Relaxed structures from a DFT study of Mg on Si's site next to interstitial C in SiC (P63mc)

They can include metastable forms and reference structures, such as a clean host or a free molecule. Learned potentials proposed many of the starting structures, and made any amorphous part.

A periodic cell (C201MgSi199), relaxed in DD-r2SCAN (15.1% exact exchange):
401
Lattice="15.3472 0 0 -7.6736 13.291 0 0 0 20.0951" pbc="T T T"
Si 0 0.001 -0.002
Si 3.069 0 0
Si 1.533 2.661 0.001
Si 4.603 2.661 -0.002
Si -3.067 5.318 -0.001
Si 0 5.318 -0.001
Si 3.068 5.318 0
Si -4.603 7.974 0
Si -1.534 7.974 0.001
Si 1.535 7.975 -0.002
Si -6.139 10.632 0
Si -3.069 10.632 0.002
Si 0 10.631 -0.001
C 0.004 0.001 1.881
C 3.072 0.001 1.883
C 6.141 0.002 1.88
C 9.214 0 1.876
C 12.287 0.001 1.871
C -1.53 2.661 1.879
C 1.536 2.661 1.883
C 4.604 2.661 1.881
C 7.676 2.663 1.876
C 10.75 2.661 1.875
C -3.065 5.32 1.882
C 0.002 5.319 1.884
C 3.07 5.319 1.883
C 6.138 5.321 1.877
C 9.214 5.321 1.876
C -4.6 7.978 1.883
C -1.532 7.977 1.885
C 1.536 7.977 1.883
C 4.605 7.976 1.879
C 7.676 7.977 1.878
C -6.136 10.634 1.883
C -3.066 10.635 1.886
C 0.002 10.633 1.882
C 3.073 10.629 1.875
C 6.142 10.633 1.879
Si 0.003 1.773 2.509
Si 3.069 1.774 2.508
Si 6.14 1.777 2.501
Si 9.214 1.778 2.494
Si 12.285 1.773 2.501
Si -1.532 4.432 2.511
Si 1.536 4.433 2.512
Si 4.605 4.433 2.509
Si 7.676 4.44 2.495
Si 10.748 4.434 2.505
Si -3.066 7.091 2.512
Si 0.002 7.091 2.513
Si 3.071 7.09 2.511
Si 6.141 7.093 2.505
Si 9.211 7.094 2.506
Si -4.601 9.749 2.512
Si -1.532 9.749 2.512
Si 1.538 9.748 2.509
Si 4.608 9.746 2.506
Si 7.677 9.747 2.509
Si -6.136 12.405 2.509
Si -3.067 12.408 2.508
Si 0.003 12.406 2.499
Si 3.083 12.402 2.488
Si 6.146 12.404 2.504
C 0.005 1.772 4.398
C 3.069 1.772 4.394
C 6.144 1.781 4.391
C 9.217 1.779 4.379
C 12.29 1.771 4.387
C -1.53 4.433 4.401
C 1.537 4.433 4.402
C 4.606 4.433 4.397
C 10.75 4.435 4.393
C 7.679 4.452 4.377
C -3.065 7.093 4.402
C 0.003 7.092 4.403
C 3.072 7.092 4.402
C 6.142 7.097 4.391
C 9.215 7.099 4.392
C 4.611 9.747 4.395
C 7.68 9.749 4.398
C -4.597 9.753 4.402
C -1.53 9.752 4.405
C 1.539 9.752 4.402
C -6.132 12.405 4.399
C -3.064 12.41 4.402
C 0.008 12.409 4.39
C 3.098 12.397 4.369
C 6.152 12.403 4.392
Si 0.008 0 5.017
Si 3.071 0.003 5.02
Si 6.142 0.007 5.001
Si 12.297 -0.001 5.005
Si -1.527 2.659 5.018
Si 1.537 2.66 5.021
Si 4.6 2.659 5.014
Si 7.681 2.691 4.98
Si 10.758 2.659 5.005
Si -3.065 5.319 5.022
Si 0.003 5.319 5.023
Si 3.072 5.319 5.024
Si 6.141 5.328 5.011
Si 9.216 5.33 5.01
Si -4.6 7.98 5.021
Si -1.531 7.978 5.024
Si 1.538 7.978 5.023
Si 4.609 7.977 5.019
Si 7.678 7.977 5.019
Si -6.135 10.634 5.021
Si -3.065 10.638 5.024
Si 0.003 10.639 5.021
Si 3.081 10.633 5.011
Si 6.147 10.632 5.017
Si 1.571 13.283 4.952
C 1.598 13.272 6.819
C 3.076 -0.001 6.906
C 6.165 0.023 6.911
C -1.524 2.659 6.901
C 1.535 2.659 6.904
C 4.593 2.652 6.889
C 7.686 2.711 6.859
C 10.768 2.653 6.879
C -3.064 5.322 6.906
C 0.003 5.322 6.907
C 3.071 5.32 6.908
C 6.141 5.332 6.882
C 9.218 5.337 6.88
C -4.597 7.986 6.903
C -1.531 7.984 6.909
C 1.536 7.983 6.907
C 4.606 7.98 6.901
C 7.677 7.977 6.902
C -6.135 10.633 6.906
C -3.062 10.647 6.912
C 0.002 10.647 6.916
C 3.082 10.636 6.898
C 6.147 10.631 6.902
C -7.662 13.288 6.9
C 4.633 13.286 6.89
Si 7.756 0.926 7.26
Si 1.536 0.889 7.533
Si 4.599 0.897 7.535
Si 10.79 0.891 7.506
Si 13.832 0.888 7.529
Si 0.004 3.548 7.536
Si 3.065 3.547 7.541
Si 12.292 3.548 7.536
Si 6.105 3.567 7.53
Si 9.256 3.573 7.525
Si -1.531 6.208 7.537
Si 1.537 6.208 7.536
Si 4.607 6.209 7.535
Si 7.678 6.199 7.527
Si 10.748 6.212 7.535
Si -3.067 8.868 7.536
Si 0.003 8.868 7.538
Si 3.075 8.864 7.53
Si 6.144 8.858 7.533
Si 9.21 8.86 7.535
Si -4.607 11.52 7.537
Si -1.533 11.536 7.544
Si 1.552 11.522 7.509
Si 4.62 11.518 7.528
Si 7.679 11.518 7.534
C 8.215 0.989 9.077
C 5.94 3.634 9.336
C 9.409 3.637 9.334
C 1.503 0.89 9.425
C 4.496 0.891 9.434
C 10.864 0.893 9.411
C 13.845 0.89 9.42
C 3.018 3.549 9.43
C 0.001 3.554 9.425
C 12.331 3.551 9.424
C -1.528 6.217 9.426
C 1.527 6.217 9.425
C 4.579 6.241 9.424
C 7.672 6.187 9.418
C 10.764 6.237 9.424
C -3.074 8.859 9.427
C -0.002 8.885 9.428
C 3.064 8.873 9.421
C 6.14 8.856 9.424
C 9.203 8.855 9.426
C -4.623 11.512 9.432
C -1.577 11.505 9.449
C 1.548 11.531 9.412
C 4.618 11.515 9.423
C 7.671 11.515 9.426
C 7.19 0.798 9.72
Si -1.514 2.664 10.048
Si 4.566 2.691 10.043
Si 10.786 2.691 10.031
Si -3.061 5.324 10.042
Si 0 5.324 10.046
Si 3.059 5.324 10.044
Si 6.099 5.318 10.024
Si 9.244 5.319 10.026
Si -4.605 7.978 10.05
Si -1.534 7.982 10.05
Si 1.531 7.985 10.047
Si 4.596 7.986 10.047
Si 7.67 7.956 10.044
Si 3.087 10.624 10.045
Si 6.145 10.621 10.047
Si 1.514 2.665 10.052
Mg 7.674 2.929 10.118
Si -3.108 10.598 10.062
Si 9.193 10.619 10.052
Si -0.006 10.65 10.06
Si 1.78 13.231 10.084
Si -4.684 13.283 10.058
Si 4.675 13.285 10.05
Si 7.671 13.285 10.05
Si -1.886 13.155 10.229
C 9.204 0.007 11.921
C -1.534 2.655 11.933
C 1.524 2.654 11.936
C 4.589 2.653 11.938
C 10.744 2.655 11.927
C -0.004 5.318 11.931
C 3.062 5.317 11.931
C 6.131 5.307 11.927
C 9.201 5.302 11.927
C 12.276 5.316 11.93
C -1.54 7.977 11.933
C 1.53 7.979 11.931
C 4.598 7.975 11.931
C 7.667 7.964 11.93
C 10.734 7.967 11.934
C -3.092 10.621 11.948
C -0.008 10.637 11.936
C 3.066 10.634 11.929
C 6.135 10.627 11.933
C 9.196 10.624 11.938
C -4.63 13.28 11.947
C 4.609 13.287 11.934
C 7.665 13.286 11.936
C -1.608 13.258 12.038
C 7.656 2.636 12.138
Si -0.006 1.769 12.566
Si 3.058 1.772 12.569
Si 6.124 1.783 12.61
Si 9.196 1.791 12.586
Si 12.275 1.775 12.56
Si -1.538 4.429 12.559
Si 1.53 4.429 12.56
Si 4.599 4.427 12.561
Si 7.663 4.41 12.595
Si 10.737 4.426 12.557
Si -3.076 7.084 12.56
Si -0.004 7.088 12.56
Si 3.065 7.087 12.559
Si 6.133 7.075 12.556
Si 9.2 7.07 12.557
Si -4.623 9.729 12.572
Si -1.546 9.743 12.568
Si 1.531 9.746 12.562
Si 4.602 9.741 12.562
Si 7.665 9.733 12.562
Si -6.16 12.395 12.573
Si -3.129 12.372 12.636
Si -0.016 12.4 12.57
Si 3.076 12.401 12.572
Si 6.137 12.397 12.568
C -1.538 4.429 14.45
C -0.005 7.088 14.45
C 3.064 7.087 14.449
C 6.131 7.086 14.45
C -0.005 1.768 14.455
C 3.058 1.766 14.46
C 6.108 1.759 14.495
C 9.224 1.759 14.479
C 12.278 1.77 14.451
C 1.53 4.428 14.451
C 4.599 4.426 14.456
C 7.668 4.447 14.484
C 10.738 4.427 14.453
C -3.073 7.087 14.451
C 9.204 7.084 14.451
C -4.614 9.739 14.46
C -1.542 9.747 14.456
C 1.529 9.747 14.45
C 4.598 9.745 14.451
C 7.667 9.74 14.452
C -6.151 12.398 14.461
C -3.097 12.388 14.498
C -0.005 12.409 14.456
C 3.066 12.402 14.453
C 6.134 12.4 14.455
Si 9.208 0.001 15.085
Si 12.276 0 15.073
Si 1.527 2.657 15.075
Si 4.59 2.655 15.089
Si 7.668 2.655 15.065
Si 10.745 2.655 15.08
Si 13.809 2.657 15.072
Si -0.004 5.315 15.071
Si 3.066 5.314 15.072
Si 6.133 5.318 15.082
Si 9.204 5.316 15.081
Si 12.273 5.313 15.07
Si -1.54 7.971 15.073
Si 1.53 7.973 15.071
Si 4.6 7.971 15.07
Si 7.668 7.967 15.07
Si 10.736 7.966 15.074
Si -3.083 10.618 15.093
Si -0.005 10.634 15.075
Si 3.066 10.63 15.073
Si 6.134 10.628 15.073
Si 9.199 10.626 15.078
Si -4.624 13.289 15.093
Si -1.551 13.287 15.092
Si 7.666 13.289 15.078
C 3.06 -0.001 16.97
C 12.275 -0.001 16.955
C 15.343 -0.001 16.96
C 1.53 2.658 16.959
C 4.594 2.659 16.969
C 7.671 2.656 16.958
C 10.745 2.659 16.962
C 13.81 2.659 16.956
C -3.07 5.316 16.956
C -0.003 5.317 16.955
C 3.064 5.317 16.957
C 6.131 5.317 16.964
C 9.21 5.316 16.963
C -1.538 7.973 16.957
C 1.531 7.974 16.954
C 4.601 7.973 16.954
C 7.671 7.972 16.955
C 10.74 7.971 16.958
C -3.074 10.625 16.97
C -0.004 10.631 16.958
C 3.066 10.631 16.955
C 6.136 10.63 16.956
C 9.204 10.63 16.96
C -1.54 13.284 16.97
C 1.532 13.286 16.964
Si 1.529 0.888 17.591
Si 4.599 0.886 17.591
Si 7.67 0.886 17.586
Si 10.741 0.886 17.584
Si 13.81 0.887 17.583
Si -0.003 3.545 17.584
Si 3.063 3.546 17.589
Si 6.136 3.543 17.585
Si 9.206 3.543 17.583
Si 12.277 3.545 17.585
Si -1.537 6.201 17.584
Si 1.532 6.202 17.583
Si 4.599 6.202 17.585
Si 7.671 6.2 17.585
Si 10.743 6.2 17.587
Si -3.073 8.855 17.59
Si -0.003 8.859 17.584
Si 3.067 8.859 17.581
Si 6.136 8.858 17.582
Si 9.205 8.857 17.585
Si -4.609 11.516 17.591
Si -1.538 11.514 17.592
Si 1.532 11.516 17.586
Si 4.602 11.517 17.582
Si 7.67 11.517 17.586
C 1.533 0.888 19.478
C 4.603 0.886 19.478
C 7.673 0.886 19.475
C 10.744 0.886 19.472
C 13.814 0.888 19.471
C 0 3.547 19.473
C 3.066 3.547 19.477
C 6.137 3.545 19.474
C 9.209 3.545 19.473
C 12.28 3.547 19.473
C -1.534 6.204 19.474
C 1.533 6.204 19.474
C 4.601 6.204 19.474
C 7.673 6.203 19.473
C 10.746 6.204 19.475
C -3.069 8.859 19.478
C 0 8.86 19.474
C 3.068 8.859 19.47
C 6.138 8.86 19.471
C 9.209 8.86 19.474
C -4.605 11.518 19.478
C -1.535 11.517 19.479
C 1.534 11.517 19.474
C 4.604 11.518 19.47
C 7.673 11.519 19.474
Si 6.139 0 20.092
Si 9.209 0 20.088
Si 12.281 0.001 20.086
Si -1.533 2.66 20.092
Si 7.673 2.66 20.089
Si 10.745 2.66 20.088
Si 6.137 5.318 20.09
Si 9.21 5.318 20.09
Si 4.603 7.974 20.092
Si 7.673 7.974 20.092
Si 3.07 10.63 20.088
Si 6.139 10.632 20.091

A periodic cell (C201MgSi199, charge -1, net moment 1 μB), relaxed in DD-r2SCAN (15.1% exact exchange):
401
Lattice="15.3472 0 0 -7.6736 13.291 0 0 0 20.0951" pbc="T T T"
Si 0 0.001 -0.002
Si -1.534 2.661 0
Si 1.533 2.66 0
Si -3.068 5.318 0.001
Si 0 5.318 0
Si 3.068 5.318 0.001
Si -4.603 7.974 -0.001
Si -1.534 7.975 0
Si 1.534 7.975 0
Si 4.603 7.974 -0.001
Si -6.139 10.632 -0.002
Si 0 10.632 -0.001
Si 6.139 10.632 -0.002
C 0 0 1.88
C 3.066 0 1.877
C 6.137 0.001 1.878
C 9.209 0.001 1.878
C 12.28 0 1.877
C -1.533 2.66 1.881
C 1.533 2.66 1.881
C 4.601 2.66 1.879
C 7.673 2.661 1.877
C 10.745 2.66 1.879
C -3.068 5.318 1.883
C 0 5.318 1.884
C 3.067 5.318 1.883
C 6.136 5.319 1.878
C 9.211 5.319 1.878
C -4.603 7.976 1.881
C -1.534 7.976 1.884
C 1.534 7.976 1.884
C 4.602 7.976 1.881
C 7.673 7.975 1.879
C -6.139 10.632 1.88
C -3.07 10.632 1.88
C 0 10.633 1.881
C 3.069 10.632 1.88
C 6.139 10.632 1.88
Si 0 1.772 2.511
Si 3.067 1.772 2.508
Si 6.138 1.776 2.506
Si 9.209 1.776 2.506
Si 12.28 1.772 2.508
Si -1.535 4.431 2.514
Si 1.534 4.431 2.514
Si 4.603 4.431 2.511
Si 7.673 4.436 2.503
Si 10.744 4.431 2.511
Si -3.069 7.09 2.513
Si 0 7.09 2.514
Si 3.069 7.09 2.513
Si 6.138 7.091 2.509
Si 9.209 7.091 2.509
Si -4.605 9.747 2.51
Si -1.535 9.749 2.513
Si 1.534 9.749 2.513
Si 4.604 9.747 2.51
Si 7.673 9.746 2.51
Si -6.14 12.404 2.508
Si -3.074 12.405 2.503
Si 0 12.406 2.505
Si 3.073 12.405 2.503
Si 6.14 12.404 2.508
C 0 1.771 4.398
C 3.063 1.77 4.393
C 6.138 1.776 4.39
C 9.209 1.776 4.39
C 12.283 1.77 4.393
C -1.534 4.431 4.402
C 1.534 4.431 4.402
C 4.602 4.431 4.398
C 7.673 4.445 4.383
C 10.745 4.431 4.398
C -3.069 7.09 4.402
C 0 7.091 4.403
C 3.068 7.091 4.402
C 6.137 7.094 4.393
C 9.21 7.094 4.393
C -4.605 9.748 4.398
C 4.604 9.748 4.398
C 7.673 9.746 4.397
C -1.535 9.751 4.403
C 1.534 9.751 4.403
C -6.142 12.402 4.394
C -3.08 12.403 4.386
C 0 12.406 4.391
C 3.079 12.403 4.386
C 6.142 12.402 4.394
Si -1.533 2.657 5.023
Si 1.533 2.657 5.023
Si 4.598 2.654 5.019
Si 7.673 2.682 5.006
Si 10.749 2.654 5.019
Si -3.07 5.317 5.026
Si 0 5.318 5.025
Si 3.07 5.317 5.026
Si 6.138 5.323 5.018
Si 9.209 5.323 5.018
Si -4.605 7.977 5.022
Si -1.535 7.978 5.025
Si 1.535 7.978 5.025
Si 4.605 7.977 5.022
Si 7.673 7.974 5.021
Si -3.074 10.636 5.02
Si 0 10.64 5.025
Si 3.073 10.636 5.02
Si 6.14 10.631 5.02
Si 9.206 10.631 5.02
Si -4.612 13.29 5.017
Si -1.547 13.289 4.995
Si 1.546 13.289 4.995
Si 4.611 13.29 5.017
Si 7.673 13.288 5.018
C 4.587 2.648 6.89
C 10.76 2.648 6.89
C -1.529 2.657 6.904
C 1.529 2.657 6.904
C 7.673 2.707 6.874
C -3.068 5.319 6.908
C 0 5.321 6.908
C 3.067 5.319 6.908
C 6.134 5.33 6.887
C 9.213 5.33 6.887
C -4.603 7.98 6.903
C -1.534 7.982 6.909
C 1.534 7.982 6.909
C 4.602 7.98 6.903
C 7.673 7.973 6.903
C -3.076 10.637 6.904
C 0 10.642 6.915
C 3.075 10.637 6.904
C 6.142 10.629 6.903
C 9.205 10.629 6.903
C -4.619 13.285 6.897
C -1.553 13.283 6.867
C 1.553 13.283 6.867
C 4.618 13.285 6.897
C 7.673 13.285 6.898
Si 7.673 0.939 7.39
Si 1.524 0.885 7.533
Si 4.58 0.886 7.536
Si 10.766 0.886 7.536
Si 13.822 0.885 7.533
Si 0 3.547 7.537
Si 3.062 3.544 7.541
Si 12.284 3.544 7.541
Si 6.104 3.559 7.541
Si 9.242 3.559 7.541
Si -1.535 6.208 7.538
Si 1.534 6.208 7.538
Si 4.605 6.207 7.539
Si 7.673 6.193 7.531
Si 10.742 6.207 7.539
Si -3.073 8.866 7.534
Si 0 8.87 7.539
Si 3.072 8.866 7.534
Si 6.141 8.856 7.535
Si 9.206 8.856 7.535
Si -4.615 11.519 7.534
Si -1.545 11.529 7.528
Si 1.544 11.53 7.528
Si 4.614 11.519 7.534
Si 7.673 11.515 7.534
C 7.039 0.915 9.228
C 8.308 0.915 9.228
C 5.935 3.639 9.347
C 9.412 3.639 9.347
C 1.486 0.89 9.423
C 4.428 0.888 9.43
C 10.919 0.888 9.43
C 13.86 0.89 9.423
C 0 3.558 9.425
C 3.011 3.555 9.428
C 12.335 3.555 9.428
C -1.527 6.221 9.426
C 1.527 6.221 9.426
C 4.581 6.24 9.427
C 7.673 6.186 9.421
C 10.765 6.24 9.427
C -3.072 8.867 9.425
C 0 8.89 9.428
C 3.071 8.867 9.425
C 6.143 8.853 9.426
C 9.204 8.853 9.426
C -4.628 11.511 9.428
C -1.572 11.517 9.428
C 1.571 11.517 9.428
C 4.628 11.511 9.428
C 7.673 11.512 9.427
Si -1.512 2.664 10.048
Si 1.511 2.664 10.048
Si 4.556 2.683 10.033
Si 10.791 2.683 10.033
Si -3.06 5.326 10.042
Si 0 5.327 10.045
Si 3.06 5.326 10.042
Si 6.102 5.313 10.029
Si 9.244 5.313 10.029
Si -4.6 7.982 10.048
Si -1.533 7.989 10.046
Si 1.532 7.989 10.046
Si 4.6 7.982 10.048
Si 7.673 7.952 10.044
Si -3.095 10.618 10.049
Si 3.095 10.618 10.049
Si 6.15 10.618 10.049
Si 9.197 10.618 10.049
Mg 7.673 2.854 10.088
Si 0 10.667 10.051
Si -1.83 13.232 10.113
Si 1.829 13.232 10.113
Si -4.701 13.285 10.055
Si 4.7 13.285 10.055
Si 7.673 13.284 10.051
C -1.527 2.657 11.935
C 1.527 2.657 11.935
C 4.592 2.657 11.933
C 10.755 2.657 11.933
C -3.066 5.319 11.931
C 0 5.321 11.931
C 3.065 5.319 11.931
C 6.137 5.309 11.931
C 9.21 5.309 11.931
C -4.605 7.975 11.934
C -1.534 7.982 11.931
C 1.534 7.982 11.931
C 4.605 7.975 11.934
C 7.673 7.965 11.932
C -3.079 10.632 11.936
C 0 10.644 11.93
C 3.079 10.632 11.936
C 6.144 10.625 11.936
C 9.203 10.625 11.936
C -4.627 13.284 11.944
C 4.627 13.284 11.944
C 7.673 13.284 11.939
C 6.107 0.001 11.953
C 9.24 0.001 11.954
C 7.673 2.646 12.127
Si 0 12.416 12.545
Si 0 1.769 12.565
Si 3.065 1.774 12.561
Si 6.141 1.791 12.583
Si 9.206 1.791 12.583
Si 12.282 1.774 12.561
Si -1.534 4.431 12.557
Si 1.534 4.431 12.557
Si 4.604 4.427 12.557
Si 7.673 4.41 12.586
Si 10.742 4.427 12.557
Si -3.07 7.089 12.557
Si 0 7.093 12.557
Si 3.069 7.089 12.557
Si 6.139 7.074 12.557
Si 9.208 7.074 12.557
Si -4.611 9.74 12.565
Si 4.61 9.74 12.565
Si 7.673 9.733 12.562
Si -1.537 9.753 12.559
Si 1.537 9.753 12.559
Si -6.149 12.396 12.573
Si -3.095 12.398 12.586
Si 3.095 12.398 12.586
Si 6.148 12.396 12.573
C 0 7.091 14.449
C -1.535 9.751 14.45
C 1.535 9.751 14.45
C 0 12.415 14.443
C 0 1.769 14.456
C 3.062 1.77 14.455
C 6.115 1.763 14.48
C 9.231 1.763 14.48
C 12.284 1.77 14.455
C -1.534 4.43 14.451
C 1.533 4.43 14.451
C 4.603 4.429 14.454
C 10.744 4.429 14.454
C 7.673 4.451 14.482
C -3.068 7.089 14.45
C 3.068 7.089 14.45
C 6.137 7.088 14.452
C 9.21 7.088 14.452
C -4.606 9.745 14.455
C 4.606 9.745 14.455
C 7.673 9.741 14.454
C -6.144 12.399 14.461
C -3.08 12.4 14.466
C 3.079 12.4 14.466
C 6.143 12.399 14.461
Si 3.062 0 15.078
Si 6.133 0.002 15.079
Si 9.214 0.002 15.079
Si 12.284 0 15.078
Si -1.533 2.658 15.072
Si 1.533 2.658 15.072
Si 4.597 2.656 15.08
Si 7.673 2.657 15.057
Si 10.749 2.656 15.08
Si 0 5.317 15.069
Si 3.07 5.315 15.069
Si 6.138 5.318 15.079
Si 9.208 5.318 15.079
Si 12.277 5.315 15.069
Si -1.535 7.976 15.069
Si 1.534 7.976 15.069
Si 4.605 7.972 15.07
Si 7.673 7.969 15.07
Si 10.742 7.972 15.07
Si -3.073 10.629 15.076
Si 0 10.641 15.066
Si 3.072 10.629 15.076
Si 6.141 10.628 15.075
Si 9.206 10.628 15.075
Si -7.674 13.289 15.078
C 0 0 16.961
C 3.067 0 16.961
C 12.28 0 16.961
C -1.534 2.66 16.958
C 1.533 2.66 16.958
C 4.598 2.66 16.964
C 7.673 2.658 16.955
C 10.748 2.66 16.964
C -3.068 5.318 16.956
C 0 5.318 16.955
C 3.067 5.318 16.956
C 6.134 5.318 16.963
C 9.212 5.318 16.963
C -4.604 7.973 16.956
C -1.535 7.976 16.954
C 1.534 7.976 16.954
C 4.603 7.973 16.956
C 7.673 7.972 16.956
C -3.07 10.631 16.959
C 0 10.634 16.953
C 3.069 10.631 16.959
C 6.139 10.631 16.959
C 9.207 10.63 16.959
C -1.536 13.287 16.962
C 1.535 13.287 16.962
Si 1.534 0.888 17.586
Si 4.603 0.887 17.585
Si 7.673 0.888 17.583
Si 10.743 0.887 17.585
Si 13.813 0.888 17.586
Si 0 3.546 17.584
Si 3.067 3.546 17.587
Si 6.139 3.543 17.583
Si 9.208 3.543 17.583
Si 12.279 3.546 17.587
Si -1.534 6.204 17.583
Si 1.534 6.204 17.583
Si 4.602 6.202 17.586
Si 7.673 6.2 17.585
Si 10.745 6.202 17.586
Si -3.07 8.859 17.584
Si 0 8.862 17.581
Si 3.069 8.859 17.584
Si 6.139 8.858 17.584
Si 9.208 8.858 17.584
Si -4.605 11.518 17.585
Si -1.535 11.518 17.586
Si 1.534 11.518 17.586
Si 4.605 11.518 17.585
Si 7.673 11.518 17.585
C 1.534 0.888 19.474
C 4.603 0.886 19.474
C 7.673 0.886 19.473
C 10.744 0.886 19.474
C 13.813 0.888 19.474
C 0 3.547 19.474
C 3.067 3.547 19.476
C 6.138 3.545 19.473
C 9.209 3.545 19.473
C 12.28 3.547 19.476
C -1.534 6.204 19.474
C 1.534 6.204 19.474
C 4.601 6.203 19.475
C 7.673 6.202 19.474
C 10.745 6.203 19.475
C -3.069 8.86 19.473
C 0 8.861 19.472
C 3.068 8.86 19.473
C 6.138 8.86 19.473
C 9.209 8.86 19.473
C -4.605 11.518 19.473
C -1.535 11.518 19.474
C 1.534 11.518 19.474
C 4.604 11.518 19.473
C 7.673 11.519 19.474
Si 3.068 0.001 20.092
Si 6.139 0.001 20.092
Si 9.208 0.001 20.092
Si 12.279 0.001 20.092
Si 4.603 2.66 20.093
Si 7.673 2.659 20.092
Si 10.744 2.66 20.093
Si 6.137 5.317 20.092
Si 9.21 5.317 20.092
Si 7.673 7.974 20.093
Si -3.069 10.632 20.093
Si 3.069 10.632 20.093
